Calculations on SrB6O4N4 (C2/c) (temperature: 300) with Boltzmann equation in r2SCAN yield an isotropic average of the lattice thermal conductivity tensor at 300 K (Boltzmann transport, r2SCAN meta-GGA) of 9.00 W/m·K, a lattice thermal conductivity along the least conductive direction at 300 K (r2SCAN) of 2.60 W/m·K, a r2SCAN anisotropy ratio (max/min) of the lattice thermal conductivity κ_L at 300 K of 6.9, a mean phonon Γ/ω (r2SCAN, 300 K) of 1.7 % and a ratio of coherence conductivity κ_c to total lattice thermal conductivity κ_L at 300 K (BTE with the r2SCAN functional) of 4.69 %.
With Boltzmann equation in r2SCAN, we obtain for KSbO3 (R-3) (temperature: 300) an isotropic average of the lattice thermal conductivity tensor at 300 K (Boltzmann transport, r2SCAN meta-GGA) of 6.37 W/m·K, a lattice thermal conductivity along the least conductive direction at 300 K (r2SCAN) of 2.75 W/m·K, a r2SCAN anisotropy ratio (max/min) of the lattice thermal conductivity κ_L at 300 K of 3, a mean phonon Γ/ω (r2SCAN, 300 K) of 1.7 % and a ratio of coherence conductivity κ_c to total lattice thermal conductivity κ_L at 300 K (BTE with the r2SCAN functional) of 3.31 %.
Calculations on MnLaAsO6 (P312) (temperature: 300) with Boltzmann equation in r2SCAN (remark: without scattering by spins) yield an isotropic average of the lattice thermal conductivity tensor at 300 K (Boltzmann transport, r2SCAN meta-GGA) of 9.79 W/m·K, a lattice thermal conductivity along the least conductive direction at 300 K (BTE, r2SCAN) of 7.64 W/m·K and a r2SCAN Boltzmann-transport lattice thermal conductivity anisotropy (highest/lowest direction) at 300 K of 1.42.
With Boltzmann equation in r2SCAN+rVV10, we obtain for Zn2GeTe4 (I-4) (temperature: 300) an isotropic average of the lattice thermal conductivity tensor at 300 K (Boltzmann transport, r2SCAN meta-GGA) of 5.02 W/m·K, a lattice thermal conductivity along the least conductive direction at 300 K (BTE, r2SCAN) of 3.76 W/m·K, a r2SCAN Boltzmann-transport lattice thermal conductivity anisotropy (highest/lowest direction) at 300 K of 1.51, an average phonon broadening relative to mode frequency at 300 K from the BTE with the r2SCAN functional of 1.04 % and a ratio of coherence conductivity κ_c to total lattice thermal conductivity κ_L at 300 K (BTE with the r2SCAN functional) of 0.94 %.